Simulation summary

compound; system; method; remark; result
Ga dangling bond with three N back-bonds and added NH2 near the SiO2 interface on the polar faces of Al0.25Ga0.75N; 0.6 Å deep in Al0.25Ga0.75N, measured from interface 1, its cation face (0001) adjoining SiO2; r2SCAN; "one site in one model; a lower structure may be missing; the passivant also bonds to other atoms; its depth differs with its charge; the same calculation in HSE06 missed its lab check"; trap energy E_T − E_V for the +2/0 transition, with respect to the Al0.25Ga0.75N valence band 0.05 eV
Si on Ga's site with added H near the interface of Si3N4 on the polar faces of Al0.25Ga0.75N; 3.2 Å deep in Al0.25Ga0.75N, measured from interface 1, its cation face (0001) adjoining Si3N4; HSE06; "one site in one model; the passivant doesn't stay bonded at the defect; its depth differs with its charge; this method missed its lab check"; "trap energy E_T − E_V for the +2/+1 transition, with respect to the Al0.25Ga0.75N valence band 2.73 eV; trap energy E_T − E_V for the +1/0 transition, with respect to the Al0.25Ga0.75N valence band 2.76 eV"